First-principles data

| Crystal | Space group | Case | Theory | Remark | Electron band mass [mₑ] |
|---|---|---|---|---|---|
| In2Ga5AlN8 | Cm, monoclinic | - | PBE | - | 0.12 |
| CaZnPt2F12 | P-1 | - | PBE | doubtful | 3.50 |
| Lu2GaScO6 | P-6m2, hexagonal | under uniaxial strain of +4.5% in the [1-100] direction, other dimensions fixed | LDA | - | 0.89 |
| CaPbTi2O6 | P4/mmm, tetragonal | - | RPBE | - | 0.66 |
| CsInO2 | P63/mmc, hexagonal | - | LDA | - | 0.29 |
| Bi4S3Te3 | R3m | +1% biaxial strain in the (0001) plane | PBE+D3(BJ) | doubtful: the gap is so narrow that the bands may be inverted | 0.29 |
| Mg4PbSiO8 | F-43m, cubic | biaxially strained by +3% in the (111) plane | PBEsol | - | 0.23 |
| Mg4SnSiO8 | F-43m | -1.5% biaxial strain in the (001) plane | PBE+D3(BJ) | - | 0.33 |